Computed values

low-density a-InGaZnO4 (ρ = 5.53 g/cm³), O atom (bonded to 3 In and 1 Zn; to 2 In and 1 Zn without the defect; 3.91 Å from the defect) at an O vacancy (charge 0; the missing O was bonded to 3 In and 1 Ga; nearest metals In at 1.5 Å, Ga at 1.8 Å, In at 2.6 Å, In at 2.7 Å and Ga at 3.2 Å) / r2SCAN meta-GGA (remark: such values missed their lab check; a learned potential made the glass; includes a lasting rearrangement of the glass) / nuclear quadrupole coupling constant C_Q of ¹⁷O: -2.56 MHz / quadrupole asymmetry parameter η: 0.67
amorphous mixed oxide of indium, gallium and zinc in the atomic proportions 1:3:2, O atom (bonded to 3 Ga; 2.78 Å from the defect) at an O vacancy holding one H (charge +1; as H on metal; the missing O was bonded to 2 Ga and 1 Zn; nearest metals Ga at 2.0 Å, Ga at 2.0 Å, Zn at 2.9 Å, Ga at 3.2 Å and Ga at 3.3 Å) / HSE06 on r²SCAN geometries (remark: such values missed their lab check; a learned potential made the glass) / nuclear quadrupole coupling constant C_Q of ¹⁷O: 6.28 MHz